Simulation summary

ωB97X-D3(BJ) gives the transition state of the gas-phase oxygen transfer CuI + N2O → CuOI + N2 (triplet path, step 1 of 2) a N-O internuclear distance for the bond broken in going from reactants to products of 1.24 Å, a Mayer bond index of the N-O bond that the reaction cleaves of 1.49, a Cu–O distance (bond formed in the reaction) of 2.68 Å and a Mayer bond order (MBO) of the Cu–O bond created during the reaction of 0.21.
ωB97X-D3(BJ) gives the transition state of the gas-phase oxygen transfer Rh(C2H4)2(acac) + N2O → RhO(C2H4)2(acac) + N2 (triplet path; acac: acetylacetonate) a bond-breaking N···O distance of 1.52 Å, a bond order (Mayer) of the N–O bond undergoing cleavage of 0.71, a forming Rh–O bond length of 2.14 Å and a MBO of the forming Rh–O bond of 0.68.
ωB97X-D3(BJ) gives the gas-phase oxygen transfer Ru(cymene) + N2O → RuO(cymene) + N2 (cymene: p-cymene) a length of the reacting N–O bond in the second reactant of 1.18 Å, a N-O Mayer BO (reacting bond, reactant 2) of 1.74 and a Hirshfeld partial charge on N at the reaction site of the second reactant of 0.22 e.